Formula & Symmetry & Case & Theory & Remark & Net spin moment of the cell [μB] & Largest spin moment on one atom [μB] \\
\hline
cubic KTaO3 & - & nitrogen at the oxygen position, 8.33% N doping & PBEsol & - & 1 & 0.483 \\
ScLaBiFeO6 & R3 & neutral fluorine in an interstitial position, 30-atom supercell & r2SCAN+rVV10 & not the ground state & 14 & 3.924 \\